First-principles data

Calculations on C13H13NO3 (P-1) with r2SCAN+rVV10 shifted to the HSE06 gap yield a n$_{∞}$ of 1.79, an electronic part of the relative permittivity (ε$_{el}$) of 3.19, a 589 nm refractive index of 1.84, a zero-frequency electronic birefringence Δn(0) of 0.421, a refractive-index anisotropy at 589 nm of 0.497 and an Abbe number (ν$_{d}$) of 17.

Calculations on C$_{4}$H$_{12}$N$_{6}$ (P2$_{1}$/c, monoclinic) with r2SCAN+rVV10 shifted to the HSE06 gap yield a n$_{∞}$ of 1.66, an electronic part of the relative permittivity (ε$_{el}$) of 2.76, a 589 nm refractive index of 1.68, a zero-frequency electronic birefringence Δn(0) of 0.022, a refractive-index anisotropy at 589 nm of 0.023 and an Abbe number (ν$_{d}$) of 58.

With r2SCAN+U shifted to the HSE06 gap, we obtain for iron indium iridium oxide (FeInIrO$_{6}$) (P$\bar{3}$1c, trigonal) a n$_{∞}$ of 3.29, an electronic part of the relative permittivity (ε$_{el}$) of 10.8, a 589 nm refractive index of 3.07, a zero-frequency electronic birefringence Δn(0) of 0.268, a refractive-index anisotropy at 589 nm of 0.625 and a direct absorption edge (α = 1 μm⁻¹) of 1.23 eV.

With r2SCAN+rVV10 shifted to the HSE06 gap, we obtain for GaSnO2Cl (P21/m) a n$_{∞}$ of 1.90, an electronic part of the relative permittivity (ε$_{el}$) of 3.62, a 589 nm refractive index of 1.96, a zero-frequency electronic birefringence Δn(0) of 0.010, a refractive-index anisotropy at 589 nm of 0.022 and an Abbe number (ν$_{d}$) of 23.

Calculations on ZnMnIn2O6 (R3) with r2SCAN+U shifted to the HSE06 gap yield a n$_{∞}$ of 2.24, an electronic part of the relative permittivity (ε$_{el}$) of 5.00, a 589 nm refractive index of 2.34, a zero-frequency electronic birefringence Δn(0) of 0.038, a refractive-index anisotropy at 589 nm of 0.038 and an Abbe number (ν$_{d}$) of 14.

Calculations on barium titanium sulfide (Ba$_{2}$Ti$_{3}$S$_{8}$) (C2/m, monoclinic) with r2SCAN+rVV10 shifted to the HSE06 gap yield a n$_{∞}$ of 2.83, an electronic part of the relative permittivity (ε$_{el}$) of 8.03, a 589 nm refractive index of 3.52, a zero-frequency electronic birefringence Δn(0) of 0.304, a refractive-index anisotropy at 589 nm of 0.911 and a direct absorption edge (α = 1 μm⁻¹) of 1.62 eV.

With r2SCAN shifted to the HSE06 gap, we obtain for KMg(NH)(NH2) (Pnma) a n$_{∞}$ of 1.67, an electronic part of the relative permittivity (ε$_{el}$) of 2.80, a 589 nm refractive index of 1.71, a zero-frequency electronic birefringence Δn(0) of 0.024, a refractive-index anisotropy at 589 nm of 0.032 and an Abbe number (ν$_{d}$) of 23.

With r2SCAN shifted to the HSE06 gap, we obtain for ZrTe$_{3}$O$_{8}$ (Ia$\bar{3}$, cubic) a n$_{∞}$ of 2.07, an electronic part of the relative permittivity (ε$_{el}$) of 4.27, a 589 nm refractive index of 2.12, an Abbe number (ν$_{d}$) of 27, a direct absorption edge (α = 1 μm⁻¹) of 5.11 eV and a theoretical excess of the optical onset over the energy gap of 0.02 eV.

Calculations on Rb$_{3}$Ge$_{2}$Br$_{7}$ (P2$_{1}$/c, monoclinic) with r2SCAN+rVV10 shifted to the HSE06 gap yield a n$_{∞}$ of 1.95, an electronic part of the relative permittivity (ε$_{el}$) of 3.81, a 589 nm refractive index of 2.03, a zero-frequency electronic birefringence Δn(0) of 0.061, a refractive-index anisotropy at 589 nm of 0.087 and an Abbe number (ν$_{d}$) of 16.

With r2SCAN+U shifted to the HSE06 gap, we obtain for FeSn$_{2}$V$_{3}$(PO$_{4}$)$_{6}$ (P1, triclinic) a n$_{∞}$ of 1.92, an electronic part of the relative permittivity (ε$_{el}$) of 3.68, a 589 nm refractive index of 2.32, a zero-frequency electronic birefringence Δn(0) of 0.090, a refractive-index anisotropy at 589 nm of 0.488 and a direct absorption edge (α = 1 μm⁻¹) of 2.13 eV.

Calculations on potassium lithium thulium chloride (K$_{2}$LiTmCl$_{6}$) (P2$_{1}$/c, monoclinic) with r2SCAN+rVV10 shifted to the HSE06 gap yield a n$_{∞}$ of 1.68, an electronic part of the relative permittivity (ε$_{el}$) of 2.83, a 589 nm refractive index of 1.70, a zero-frequency electronic birefringence Δn(0) of 0.003, a refractive-index anisotropy at 589 nm of 0.003 and an Abbe number (ν$_{d}$) of 46.

Calculations on Bi$_{3}$O$_{4}$F (R$\bar{3}$m, rhombohedral) with r2SCAN shifted to the HSE06 gap yield a n$_{∞}$ of 2.32, an electronic part of the relative permittivity (ε$_{el}$) of 5.40, a 589 nm refractive index of 2.42, a zero-frequency electronic birefringence Δn(0) of 0.052, a refractive-index anisotropy at 589 nm of 0.057 and an Abbe number (ν$_{d}$) of 19.

Calculations on paraelectric hexagonal YGaO$_{3}$ with r2SCAN shifted to the HSE06 gap yield a n$_{∞}$ of 1.91, an electronic part of the relative permittivity (ε$_{el}$) of 3.63, a 589 nm refractive index of 1.94, a zero-frequency electronic birefringence Δn(0) of 0.024, a refractive-index anisotropy at 589 nm of 0.025 and an Abbe number (ν$_{d}$) of 43.

With r2SCAN+U+rVV10 shifted to the HSE06 gap, we obtain for rubidium manganese bromide (Rb$_{3}$MnBr$_{5}$) (I4/mcm, tetragonal) a n$_{∞}$ of 1.71, an electronic part of the relative permittivity (ε$_{el}$) of 2.93, a 589 nm refractive index of 1.74, a zero-frequency electronic birefringence Δn(0) of 0.009, a refractive-index anisotropy at 589 nm of 0.010 and an Abbe number (ν$_{d}$) of 34.

With r2SCAN+rVV10 shifted to the HSE06 gap, we obtain for Fr2CaCl4 (I4/mmm) a n$_{∞}$ of 1.65, an electronic part of the relative permittivity (ε$_{el}$) of 2.72, a 589 nm refractive index of 1.67, a zero-frequency electronic birefringence Δn(0) of 0.006, a refractive-index anisotropy at 589 nm of 0.006 and an Abbe number (ν$_{d}$) of 48.

Calculations on NbOIBr (C2) with r2SCAN+rVV10 shifted to the HSE06 gap yield a n$_{∞}$ of 2.53, an electronic part of the relative permittivity (ε$_{el}$) of 6.38, a 589 nm refractive index of 3.01, a zero-frequency electronic birefringence Δn(0) of 0.435, a refractive-index anisotropy at 589 nm of 0.975 and a direct absorption edge (α = 1 μm⁻¹) of 2.07 eV.